crystal & system & theory & remark & result \\
\hline
clean (10-10)-oriented AlN surface & reaction SiH4(g) → SiH3* + H* (dissociative adsorption; SiH3 goes to the Al atom and H to the N atom) at two top atoms that face each other across a trough (bare Al and bare N), 1.23 nm² simulation cell & rev-vdW-DF2//r2SCAN+rVV10 & not checked against measurements & E$_{ads}$ before reaction (negative = bound) -0.48 eV; energy of the product relative to the separated reactants -1.46 eV \\
bare RuAl(110) surface & ordered monolayer of the carboxylic acid C13H26O2 (R-COOH → RCOO* + ½ H2, R = dodecyl), surface density 5.32 molecules per nm², 2 in each cell & rev-vdW-DF2 & this kind of calculation missed its lab check; r2SCAN+rVV10's magnetism here may be an artefact & molecular layer thickness, taken as the vertical distance from the uncoated surface's top atom to the layer's top atom, H not counted 16.0 Å \\